Simulation summary

amorphous oxide with a metal composition of In:Ga:Zn = 3:1:2, O atom (bonded to 4 In at 2.08 to 2.63 Å), melt-quench model no. 6, without defects
functional: r2SCAN meta-GGA
remark: such values missed their lab check; a learned potential made the glass
quadrupole coupling C_Q of ¹⁷O: -2.64 MHz
field-gradient asymmetry η: 0.73

diamond cubic silicon, As–Zn defect pair (As_Si–Zn_Si), charge +1, spin 1, about C3v symmetry, nucleus: Si with 4 Si at 2.33 to 2.36 Å, 3.86 Å from the atom with the most spin, mean of 3 alike
functional: r2SCAN on HSE06 geometries
remark: the ground state is unsure; probably depends on the cell's size; the isotropic part lacks core polarization
isotropic ²⁹Si hyperfine coupling a: 1.27 MHz
axial ²⁹Si hyperfine coupling b (A∥ = a + 2b): -0.76 MHz

SiH3Cl adsorbed on Si-terminated tetragonal MoSi2(112) precovered with 16.9 Si per nm², 1.24 nm² cell
functional: rev-vdW-DF2
remark: the surface itself rearranges; the layer rearranges into a lower form than its reference; the layer has a lower arrangement that the search missed
net Bader charge on the adsorbate: -0.04 e
work function change on adsorption: -0.13 eV
highest harmonic wavenumber of the adsorbate: 2194 cm-1

ZnTe (F-43m), interstitial Si
functional: r2SCAN+rVV10
remark: the spin is unsure; a lower state may be missing
unpaired electrons (charge +2): 0.0
unpaired electrons (charge 0): 0.0
unpaired electrons (charge -1): 1
unpaired electrons (charge -2): 0.0
local moment on the Si atom (charge -1, in its PAW sphere): 0.11 μB

scandium monogermanide (Cmcm, orthorhombic), monocrystalline with (111) top facet, current flow along [1-10], zero surface specularity
functional: r2SCAN + a Boltzmann size-effect model
remark: not checked against measurements; its bulk resistivity comes from a calculation that missed its lab check
thin-film resistivity at 295 K (5 nm thick): 79.5 μΩ cm
thin-film resistivity at 295 K (10 nm thick): 58.0 μΩ cm
thin-film resistivity at 295 K (20 nm thick): 47.0 μΩ cm

free-standing (110) slab of polar orthorhombic (Pca21) ZrO2 with 12 cation layers, uncapped clean surfaces, c-axis polar
functional: r2SCAN+rVV10
remark: not checked against measurements; the k-mesh can miss a band edge
electron affinity (from the bulk band edge, mean of both faces): 1.73 eV

hexagonal YPdAl (P-62m), r2SCAN structure
functional: HSE06 hybrid DFT
ballistic conductance per area (across the (0001) plane): 0.725 ×10¹⁵ S/m²
ballistic conductance per area (across the (10-10) plane): 0.420 ×10¹⁵ S/m²
ballistic conductance per area (across the (11-20) plane): 0.424 ×10¹⁵ S/m²
ballistic conductance per area (across the (10-11) plane): 0.703 ×10¹⁵ S/m²

amorphous TiO2 with 4.1 OH per nm², inhibitor layer of acetic acid (bound by AcOH + OH* → C2H3O2* + H2O), 1.46 nm² cell
functional: rev-vdW-DF2//r2SCAN+rVV10
remark: r2SCAN+rVV10 missed its lab check on layers' densities and losses; one patch of a glass that a learned potential made
saturation coverage (until sites run out or further molecules gain over 1.0 eV less than the first): 4.1 molecules per nm²

zinc-blende gallium phosphide, C substitutional on Ga
functional: DD-RSH-CAM
remark: not converged with the cell's size; a charge may not be stable; this method missed its lab check
transition level above valence band (-1/-2): 2.31 eV
transition level below conduction band (-1/-2): 0.00 eV

gaseous VI4, name: vanadium tetraiodide
functional: B2GP-PLYP-D3(BJ)//ωB97X-D3(BJ)
remark: not checked against measurements; the double hybrid and the other functionals disagree
vertical ionization energy: 6.56 eV
adiabatic ionization energy: 6.77 eV

ordinary Al–O bond in the vicinity of the interface of amorphous Al2O3 on amorphous SiO2, 0.6 Å into the amorphous Al2O3 from interface 1, total charge 0, reaction: Al-O + H2O → Al-OH + H-O
functional: r2SCAN meta-GGA
remark: one path at one site in one model; the bonds that change differ from those named; an end point may not be fully relaxed; not checked against measurements
energy of the initial state relative to the neutral site alone and H2O in the gas: -1.19 eV

3-cation-layer unsupported (011) slab of polar Pmn2_1 HfO2, indexed to lattice parameters 3.4, 5.1 and 3.8 Å, clean slab, sides designated by its bulk-truncated polarization
functional: one-shot HSE06 on r2SCAN+rVV10 orbitals and geometries
remark: not checked against measurements
energy of the crystal that it was cut from relative to the bulk monoclinic (P21/c) phase: 136.2 meV per cation